Calculated properties

r2SCAN on HSE06 geometries gives the As_Ga-H_i complex in zinc-blende GaAs (charge 0, spin 1/2, about C3v symmetry, nucleus: As with 3 Ga at 2.45 to 2.46 Å and 1 As at 2.52 Å, with the most spin, mean of 3 alike) (remark: this charge is never the stable one) a quadrupole coupling constant e²qQ/h of ⁷⁵As of 94.3 MHz and a Voronoi spin population of the atom of 0.182 electrons.